DFT results

DFT (PBEsol) predicts that Pb4MgS5 [I4] has a volume of 24.3 Å³ per atom.